DFT results

Formula & Space group & Theory & Remark & Result \\
\hline
SrGaH5 & Pnma & r2SCAN+rVV10 & - & ρ$_{calc}$ 3.13 g cm⁻³; E$_{compound}$ − E$_{competing}$ phases 27 meV atom⁻¹; energy of cohesion 2.69 eV per atom \\
tetragonal Sc$_{2}$Sb & P4/nmm & r2SCAN & the magnetic order is undecided & magnetic moment per atom 0.14 μ_B/atom \\